First-principles data

- tetragonal intermetallic NiMo7 [P4/mmm, no. 123]: DFT-r2SCAN volume 15 Å³ per atom
- monoclinic Mg4CdZnS6 (magnesium cadmium zinc sulfide) [P2/m, no. 10]: TASK hole mass (harmonic mean over directions) 0.827 m_e